(101)-oriented Pd5InSe surface (space group No. 123), outermost layer half a plane of Pd, subsurface Pd and Pd by r²SCAN => direction-averaged surface stress (tensile positive) 1.3 N/m
CrSb2S6 (space group C2/m) by r2SCAN+rVV10 => shortest Cr–S distance 2.40 Å, shortest Sb–S distance 2.49 Å
KNaThF6 (space group P-3), (01-11) surface, ending in F over KF2 by r²SCAN => change in distance of the outermost F atoms from the slab midplane on relaxation 0.86 Å
(105)-oriented CoPt4 surface (space group No. 139), outermost layer CoPt4, subsurface CoPt4 by r²SCAN => Pt magnetic moment (topmost sites, within atomic spheres) 0.24 Bohr magnetons, Co magnetic moment (topmost sites, within atomic spheres) 2.30 Bohr magnetons
full-Heusler Fe2TiSi, vacancy on the Ti sublattice by r2SCAN with HSE06 band edges => PL FWHM (300 K, hole capture, initial charge -4) 0.29 eV
(100)-oriented cubic CaTa2O6 surface, outermost layer half a plane of CaO2, subsurface O, from the bulk band edges by HSE => electron affinity 3.95 eV
Rb2Ag4S3 (space group No. 12), Cl incorporated on the S sublattice, most favourable growth environment for this defect, position 4i, (x, y, z) = (0.36, 0, 0.46) by r2SCAN with HSE06 band edges => E_form (EF at midgap) 1.06 eV
(001)-oriented Ho2Al surface (space group No. 62), outermost layer Ho, subsurface Al by r²SCAN => direction-averaged surface stress (tensile positive) 0.6 N/m
LiAuF4 (space group C2/c), self-trapped hole by r²SCAN => self-trapping energy 0.64 eV, level position above the VBM 1.60 eV, distortion energy E_dist 0.96 eV, activation energy for hopping 0.26 eV
(010)-oriented Sr2Sn(OH)8 surface (space group No. 14), outermost layer H, subsurface O, from the bulk band edges by r²SCAN => electron affinity 1.38 eV
paramelaconite (Cu4O3), (112) surface, outermost layer half a plane of Cu2O2, subsurface Cu2O, from the bulk band edges by r²SCAN => ionization potential 5.34 eV
Rb2NaAl6F21 (space group No. 5), Mg incorporated on the Na sublattice, Δμ at the growth limit of lowest defect ΔHf by r2SCAN with HSE06 band edges (remark: further charges may be stable; By its imaginary polar vibration the perfect crystal would distort at 0 K, and these numbers are for the undistorted form) => E_form (EF at midgap) -2.01 eV